Calculated properties

Cs2PtU3O12 (cesium platinum uranium oxide) in R-3m; r2SCAN; volume 18.0 Å³ per atom